Calculated properties

Compound; Symmetry; Functional; Result
ScHo2Tl3Se6; #12; r²SCAN+rVV10; "shortest Sc–Se distance 2.74 angstrom; shortest Ho–Se distance 2.83 angstrom; shortest Tl–Se distance 3.25 angstrom"
RhNi2Mn; #123; r²SCAN; "shortest Mn–Rh distance 2.57 angstrom; smallest nickel–nickel separation d_min 2.57 angstrom"
Cu4AgF8; #12; r²SCAN+U; "shortest Cu–F distance 1.96 angstrom; shortest Ag–F distance 2.48 angstrom"
Mn4P3; #12; r²SCAN; shortest Mn–P distance 2.29 angstrom